Simulation summary

Formula, Space group, Case, measured, Method, Remark, Surface energy [J/m2]
stishovite (silica), -, "(110) facet, film thickness 8.9 Å", "SiO2 (amorphous): mean surface energy 0.259 J/m² (296 K, surface enthalpy, dried precipitated silica gel, heat of solution calorimetry)", non-SCC DFTB (tight binding), -, 0.68
terbium dodecaboride(001) surface, Fm-3m, film thickness 7.4 Å, -, r²SCAN, doubtful, 3.87
SrPtAs(110) surface, I41md, film thickness 13.6 Å, -, PET-MAD-S 1.6 (machine-learned potential), -, 0.82
Cs3Au2Br(101) surface, P4/mmm, film thickness 8.0 Å, -, MS1, -, 0.25
TiVWMn, F-43m, "(110) surface, 6.4 Å film", -, MACE-MPA-0 (machine-learned potential), -, 2.39
Sr2Ni3(10-10) surface, P-3m1, film thickness 10.5 Å, -, PET-OMat-S (machine-learned potential), -, 0.94
ScPt5Zn4(110) surface, P4/mmm, film thickness 8.2 Å, -, HSE06, doubtful: it includes the strain energy of another functional's geometry, 1.59
RhCo3(110) surface, P4/mmm, film thickness 3.6 Å, -, PBEsol+SOC, -, 2.70
CrZrCN(11-20) surface, R3m, film thickness 9.4 Å, -, PET-OMat-S (machine-learned potential), not the ground state, 2.22
SrCa2Zn2, I4/mmm, "(100) surface, 7.4 Å film", -, HSE06, doubtful: it includes the strain energy of another functional's geometry, 0.46
LiSrZnF6(11-20) surface, P312, film thickness 7.7 Å, -, r²SCAN, -, 0.50
B2 OsAl(110) surface, -, film thickness 6.4 Å, -, optB88-vdW, -, 2.51
FrRbCu2Te2(010) surface, Cm, film thickness 6.5 Å, -, HSE06, -, 0.28
ZrNi2Si2(100) surface, I4/mmm, film thickness 5.6 Å, -, vdW-DF-cx, doubtful: it includes the strain energy of another functional's geometry, 2.71
Ag2Cu7(110) surface, Immm, film thickness 6.3 Å, -, r²SCAN, -, 1.34
CoCuAl2(110) surface, Fm-3m, film thickness 10.2 Å, -, r²SCAN, -, 1.60